Computed values

formula; symmetry; case; theory; atomic volume [Å3/atom]
C1 N2 Ta3; Imm2; biaxial ε_∥ = +2%, (001) plane; MACE-MPA-0 (machine-learned potential); 11.8
Pt8Ge3Si5; Pm; +1% uniaxial strain along [100]; r²SCAN; 15.6